We ran r2SCAN on kotoite (Mg3(BO3)2) and found that its hole self-trapping energy is 0.852 eV and its depth of the self-trapped hole's level is 2.32 eV.
When triclinic Zr3SnO8 (P1, no. 1) is calculated with r2SCAN, the hole self-trapping energy is 0.665 eV and the depth of the self-trapped hole's level is 1.76 eV.
We ran r2SCAN+rVV10 on monoclinic ordered Ge0.5Si0.5S2 (P2_1/c, no. 14) and found that its hole self-trapping energy is 0.12 eV and its depth of the self-trapped hole's level is 0.77 eV.
We ran r2SCAN on Cu2InBTe4 (I-4) (remark: no self-trapped carrier was found) and found that its hole self-trapping energy is 0.00 eV.
We ran r2SCAN+rVV10 on monoclinic SiS4O14 (P2_1/c, no. 14) and found that its hole self-trapping energy is 1.06 eV and its depth of the self-trapped hole's level is 2.62 eV.
When KClO4 (Pnma) is calculated with r2SCAN, the hole self-trapping energy is 1.069 eV and the depth of the self-trapped hole's level is 2.60 eV.
We ran r2SCAN+rVV10 on SbSe2 (C2/m) (remark: no self-trapped carrier was found) and found that its hole self-trapping energy is 0.00 eV.
We ran r2SCAN+rVV10 on monoclinic Ag(C4H6N2S)(NO3) (P2_1, no. 4) and found that its hole self-trapping energy is 0.264 eV and its depth of the self-trapped hole's level is 0.72 eV.
When rhombohedral CaHfO3 (R3c, no. 161) is calculated with r2SCAN, the hole self-trapping energy is 0.63 eV, the depth of the self-trapped hole's level is 1.78 eV and the depth of the level of a hole self-trapped on O is 1.78 eV.
When Ba3(PSe4)(PO4) (P-1) is calculated with r2SCAN, the hole self-trapping energy is 0.10 eV and the depth of the self-trapped hole's level is 0.89 eV.
When monoclinic Cd2Si2Sb3P (C2, no. 5) is calculated with r2SCAN (remark: no self-trapped carrier was found), the hole self-trapping energy is 0.00 eV.
We ran r2SCAN+rVV10 on cubic ordered Hg0.25Cd0.75S (P-43m, no. 215) (remark: no self-trapped carrier was found) and found that its hole self-trapping energy is 0.00 eV.
When monoclinic Cu2Al2Te3Se (C2, no. 5) is calculated with r2SCAN+rVV10 (remark: no self-trapped carrier was found), the hole self-trapping energy is 0.00 eV.
We ran r2SCAN+rVV10 on tetragonal AgPS (I-4, no. 82) (remark: no self-trapped carrier was found) and found that its hole self-trapping energy is 0.00 eV.
When tetragonal Mg2CdZn2S5 (I-4m2, no. 119) is calculated with r2SCAN (remark: no self-trapped carrier was found), the hole self-trapping energy is 0.00 eV.
We ran r2SCAN on double perovskite Ca2MgWO6 and found that its hole self-trapping energy is 0.85 eV and its depth of the self-trapped hole's level is 2.23 eV.
When orthorhombic Hf2TiO6 (Pbcn, no. 60) is calculated with r2SCAN, the hole self-trapping energy is 0.62 eV and the depth of the self-trapped hole's level is 1.84 eV.
When orthorhombic BaZnOS (Cmcm, no. 63) is calculated with r2SCAN+rVV10 (remark: no self-trapped carrier was found), the hole self-trapping energy is 0.00 eV.
We ran r2SCAN on cubic ordered Ge0.125Si0.875 (P-43m, no. 215) (remark: no self-trapped carrier was found) and found that its hole self-trapping energy is 0.00 eV.
We ran r2SCAN+rVV10 on tetragonal Cd3BeSe4 (I-42m, no. 121) (remark: no self-trapped carrier was found) and found that its hole self-trapping energy is 0.00 eV.
We ran r2SCAN on orthorhombic Mg2CdO3 (Immm, no. 71) and found that its hole self-trapping energy is 0.22 eV, its depth of the self-trapped hole's level is 0.93 eV and its depth of the level of a hole self-trapped on O is 0.00 eV.
We ran r2SCAN+rVV10 on cubic FeTiTe (F-43m, no. 216) (remark: no self-trapped carrier was found) and found that its hole self-trapping energy is 0.00 eV.
We ran r2SCAN on orthorhombic MgGa2SiN4 (Pmn2_1, no. 31) and found that its hole self-trapping energy is 0.13 eV and its depth of the self-trapped hole's level is 0.71 eV.
We ran r2SCAN on rhombohedral TlSmS2 (R-3m, no. 166) (remark: no self-trapped carrier was found) and found that its hole self-trapping energy is 0.00 eV.